Computed values

Compound & Case & Functional & Remark & Result \\
\hline
ZnO & Rh atom occupying a Zn lattice site, most stable geometry for each charge state & r2SCAN & not checked against measurements & minimum principal component of the elastic dipole tensor for q = 0 (positive = expansive) 5.2 eV; middle principal value of the elastic dipole tensor P_ij at q = 0 (positive = expands the crystal) 5.3 eV; largest principal value of the elastic dipole tensor in charge state 0 (positive for lattice expansion) 5.3 eV \\
a bilayer of GaSe-type Ga2SSe (S-Ga-Ga-Se from the bottom) on SnS2 in AbC AccA stacking & sites lettered from the bottom, anions in capitals, strained to a common lattice & rev-vdW-DF2 & not checked against measurements; sensitive to the choice of valence shells & vertical separation between the closest atomic planes of neighboring layers 3.050 Å \\
migration of germanium in the plane of the coincidence interface between Rh(111) and the Ti-terminated (111) face of TiN & lattices matched 16:13 by surface cells, in-plane rotation 13.9°, TiN lattice strained to fit by -0.4% and -0.4% & PBEsol & the same calculation in r2SCAN missed its lab check; an idealized interface; metastable, as the host can rebuild around the defect & solute segregation energy from the preferred site in bulk rhodium (negative for binding) -0.11 eV \\
(111)-oriented CoSi2 with a bare surface ending in the atomic planes Si, Co, Si & surface Co atom (bonded to 7 Si, and to Si of the adsorbate; 0.4 Å below the adsorbate-free surface's top heavy atom) beside reacted SiBr4 (split into Br2Si (on Co and Si) and 2 × Br (on Co and Si)), surface coverage 0.91 nm⁻² & PBEsol ΔSCF on r2SCAN+rVV10 geometries & its lab check passed, but had no case like this; its calibration, in a metal, may not carry over; other products may be lower & Co 2p3/2 binding energy (referenced to the Fermi level, calibrated to one measured line) 778.66 eV \\
hafnon (HfSiO4) & P atom occupying a Si lattice site neighboring a B atom occupying a Si lattice site, charge +1, spin 1/2, about Cs symmetry, nucleus: P with 4 O at 1.54 Å, part of the defect, 5.03 Å from the atom with the most spin & HSE06 & the isotropic part lacks core polarization & A_iso(³¹P) -0.05 MHz; b(³¹P) (A∥ = a + 2b) 0.25 MHz \\
hydroxylated α-cristobalite SiO2(101) (single silanols, 4.9 OH/nm²) & reaction O-InMe2* + H2Se → O-InMe(SeH)* + CH4 (co-reactant's ligand exchange; following O-H* + InMe3 → O-InMe2* + CH4; the grafted In is bonded to one O and one OH of the surface), calculated in a cell of 1.63 square nanometers & HSE06-D3(BJ)//r2SCAN+rVV10 with a ωB97M-V cluster correction & r2SCAN+rVV10 missed its lab check on barriers & activation energy E_a measured from the adsorbed state 0.87 eV; E(TS) − E(separated reactants) 0.43 eV; back-reaction barrier from the surface-bound products 2.00 eV \\
Cu substituting for Si at the (111) twin boundary in MnP-type NiSi & substituting for Si 1.6 Å from the boundary plane, one solute atom per 1.14 nm² & r2SCAN & not checked against measurements & energy change on moving the solute from a substitutional site in bulk NiSi to the segregation site 0.32 eV \\
free-standing fluorite (Fm-3m) CeO2(111) slab with 5 cation layers & uncapped, lattice free to relax in plane, pre-relaxation areas & r2SCAN+rVV10 & not checked against measurements & ⟨d_M–O⟩ for surface μ_3-O 2.32 Å; mean Bader charge q_B of μ_3-O at the surface -1.19 e; ⟨d_M–O⟩ for surface μ_4-O 2.33 Å; mean Bader charge q_B of μ_4-O at the surface -1.18 e \\
In-Zn-O in the amorphous phase (In:Zn at. ratio 1:1) & O atom (bonded to 1 In and 2 Zn; 3.41 Å from the defect) at interstitial H (charge +1; as a hydroxyl; nearest metals Zn at 2.5 Å, Zn at 2.5 Å, In at 2.7 Å, In at 3.0 Å and In at 3.0 Å) & LAK on r2SCAN geometries & such values missed their lab check; a learned potential made the glass & ¹⁷O quadrupolar coupling constant C_Q -3.03 MHz \\
In-Ga-O in the amorphous phase (In:Ga at. ratio 1:2) & O atom (bonded to 1 In and 2 Ga; 3.22 Å from the defect) at an O vacancy (charge +2; the missing O was bonded to 1 In and 2 Ga; nearest metals In at 2.1 Å, Ga at 2.2 Å, Ga at 2.4 Å, Ga at 3.0 Å and Ga at 3.7 Å) & r2SCAN & such values missed their lab check; a learned potential made the glass; includes a lasting rearrangement of the glass & ¹⁷O quadrupolar coupling constant C_Q 4.54 MHz; asymmetry η_Q of the quadrupole coupling tensor 0.41 \\
interstitial H near the Al2SiO5/GaN(0001) interface & 3.9 Å into GaN, measured from its Ga-face (0001) junction with Al2SiO5 (interface 1), N coordination 1 at defect charge +1, Ga coordination 3 at defect charge -1 & HSE06 & one site in one model; one charge is only metastable; the H stays a proton, with its electrons on the stack's own atoms; this method missed its lab check; includes rebonding & position of the vertical 0 → +1 level above the top of the valence band of GaN 2.29 eV; structural relaxation energy after vertical charging, q = 0 to q = +1 1.23 eV; ΔQ (+1/0) 8.9 amu^½ Å \\
amorphous CaMgSi2O6 & one H2 molecule, at one cell's lowest site, centred 2.4 Å from the nearest atom of the undisturbed glass, closest contact H to O 2.18 Å & r2SCAN+rVV10 & not checked against measurements; a learned potential made the glass & E(host + dissolved gas) − E(host) − E(free gas) 0.01 eV; ZPE correction to the solution energy 0.13 eV \\